Crystal	System	Functional	Remark	Result
a-Zn2SiO4	reaction Zn-O + H2O → Zn-OH + H-O of one molecule with one Zn-O bond, a single bond of length 1.93 Å selected for low TS energy, target Zn bound to 4 O, departing O bound to 1 Si plus 2 Zn at 107° and 117° from the bond	PBE0-D3(BJ) on r2SCAN+rVV10 geometries	the same calculation in r2SCAN+rVV10 missed its lab check on reaction energies; a learned potential made the glass; other bonds change too; the search is unsure in glasses with a metal; the attacked bond doesn't fully break	reaction energy relative to the gas-phase molecule and the pristine glass (negative = exothermic) -0.95 eV
reaction SiCl2CH3* → CH3* + SiCl2* on Si-terminated MnP-type RhSi(011) (axes b < a < c)	-	r2SCAN+rVV10//rev-vdW-DF2	not checked against measurements	reaction energy for separately adsorbed reactants and products -0.53 eV
(110) RuAl with 9.0 F nm⁻² on its terrace	etch step *AlF + *F → AlF2(g) (the Al is an adatom, and takes F from the terrace), surface unit cell of 1.00 nm²	rev-vdW-DF2//r2SCAN+rVV10	not checked against measurements; its electronic state is in doubt; r2SCAN+rVV10's magnetism here may be an artefact; the open-shell product is less sure	ΔE_rxn (to separated products) 2.37 eV; desorption energy (E_des) of the gas-phase product 2.63 eV
a-Al2O3 with a surface OH coverage of 7.2 per nm²	reaction O-[C4H12NSi]* + MoCl5 → O-MoCl4* + [C4H12NSi]Cl at a full inhibitor layer of bis(dimethylamino)dimethylsilane (bound by SiMe2(NMe2)2 + H* → SiC4H12N* + C2H7N; 1.8 per nm²), less one molecule per cell,, 1.11 nm² surface unit cell	optB88-vdW//r2SCAN+rVV10	not checked against measurements; one patch of a glass that a learned potential made; other bonds change too; the slab has a lower form	reaction energy with the products still adsorbed, referenced to the separated reactants -1.21 eV; reaction energy from the separated reactants to the separated products -0.59 eV
surface decomposition of MoO2Br2* to MoOBr2* + O* on the Si termination of tetragonal-phase MoSi2(112)	-	r2SCAN+rVV10//rev-vdW-DF2	this method puts whole depositions too far uphill	reaction energy for separately adsorbed reactants and products -0.82 eV
clean Mo(110)	reaction BuCHCH2 → C6H11* + H* (by C-H scission; BuCHCH2 = 1-hexene), 1.12 nm² surface unit cell	rev-vdW-DF2//r2SCAN+rVV10	not checked against measurements	reaction energy with the products still adsorbed, referenced to the separated reactants -2.53 eV
CH3N(C)CH(ads) → CH3NC(ads) + CH(ads) on W(110)	-	RPBE//rev-vdW-DF2	not checked against measurements	reaction energy for separately adsorbed reactants and products -1.43 eV
the reaction CH3C* → CH2C* + H* on Si-terminated Mo3Si(110)	-	optB88-vdW//rev-vdW-DF2	not checked against measurements	reaction energy for separately adsorbed reactants and products 0.32 eV
bare Co(0001)	reaction MoO2Cl2 → MoOCl2* + O* at a full inhibitor layer of ethanol (bound by EtOH → C2H5O* + ½ H2; 5.4 per nm²), less one molecule per cell,, 1.47 nm² cell	r2SCAN+rVV10	not checked against measurements; the reference layer relaxed to a lower form	reaction energy with the products still adsorbed, referenced to the separated reactants -1.39 eV
reaction Mo((CH3)3CN)2(N(CH3)2)2(NH2)* → Mo((CH3)3CN)2(HN(CH3)2)(N(CH3)2)(NH)* on Mo/N-terminated β-Mo2N(001)	-	optB88-vdW//rev-vdW-DF2	this method puts whole depositions too far uphill	reaction energy for separately adsorbed reactants and products 0.17 eV
formation of SiBrI2* and an adsorbed bromine atom from SiBr2I2* on silicon-terminated C49-type TiSi2(021) (Miller indices for a < c < b)	-	RPBE//rev-vdW-DF2	not checked against measurements; the surface itself rearranges; an adsorbate has partly split	reaction energy for separately adsorbed reactants and products -0.71 eV
SiOCH, modeled as methylated amorphous SiO2 with 2.8 Si-CH3 and 1.4 OH per nm²	reaction OH* + FC6H4NH2 → C6H5FN* + H2O, 1.45 nm² surface unit cell	optB88-vdW//r2SCAN+rVV10	not checked against measurements; one patch of a glass that a learned potential made; the slab may have a lower form	reaction energy with the products still adsorbed, referenced to the separated reactants -0.39 eV; reaction energy from the separated reactants to the separated products 0.04 eV; product desorption energy 0.43 eV
amorphous HfO2 with 6.7 OH per nm², carrying the product of O-H* + RuCp2 → O-Ru(C5H5)* + CpH	reaction Ru(C5H5)* + H2 → RuH* + CpH, 1.19 nm² surface unit cell	ωB97M-V//r2SCAN+rVV10	not checked against measurements; a structure isn't fully relaxed; one patch of a glass that a learned potential made; the reference surface relaxed to a lower form	reaction energy from the separated reactants to the separated products 3.56 eV
fluorinated (110) surface of rutile SnO2 carrying 4.7 F/nm² in terminal positions and 4.7 F/nm² in bridging positions	etch step *SnF + *O + HF(g) + H2O(g) → *SnF-F + *O-H + H2O(g) (HF splitting its H-F bond over SnF and O, with H2O as the proton's relay), surface unit cell of 1.29 nm²	ωB97M-V//r2SCAN+rVV10	not checked against measurements; other bonds change too; sensitive to the slab's thickness	energy of reaction at the most favorable site found, from isolated reactants to desorbed products 1.13 eV
otherwise clean Si(001)-2×1 with one Ga atom in the nearest like top site not bonded to the site	reaction H* + H* → H2(g) (recombinative desorption) at neighbouring atoms of two dimers in one row (Si-H and Si-H), surface cell area 2.36 nm²	RPBE//r2SCAN+rVV10	not checked against measurements; a bare dimer is flat rather than buckled in some state	ΔE_rxn (separated products) 1.38 eV; pre-desorption reaction energy (to adsorbed products) 1.94 eV
silicon (100) surface, 2×1 dimer reconstruction, with one hydrogen atom on each dimer atom	reaction RuCpEt(CO)2 → Ru(C5H5)Et(CO)* + CO (RuCpEt(CO)2 = dicarbonyl(cyclopentadienyl)(ethyl)ruthenium), 1.18 nm² surface unit cell	optB88-vdW//r2SCAN+rVV10	not checked against measurements	reaction energy with the products still adsorbed, referenced to the separated reactants 0.10 eV; reaction energy from the separated reactants to the separated products 0.31 eV; product desorption energy 0.21 eV